DFT results

| Crystal | Symmetry | Case | Theory | Result |
|---|---|---|---|---|
| HfB2 | P6/mmm | added Cr atom, having taken the site of one B, which it pushed off | optB86b-vdW on r²SCAN geometries | magnetic moment of Cr 1.03 μB |
| Ti2N | No. 136 | chromium diffusion by exchange with a vacancy, on Ti's site, paired with a vacancy of Ti | optB86b-vdW on r²SCAN geometries | magnetic moment of Cr (at the transition state) 0.35 μB |